Computed values

compound & symmetry & case & expt. & functional & theoretical direct band gap [eV] \\
\hline
ordered Ga0.75Al0.25As(11-20) surface & R3m, rhombohedral & film 10.0 angstroms in thickness & Ga0.75Al0.25As (alloy, F-43m): band gap 1.81 eV (film, 300 K, direct, reflectivity) & LDA & 0.960 \\
Cd2MgS3 & P3m1 & (11-20) surface, 6.1 Å film & - & HSE06@PBE & 3.147 \\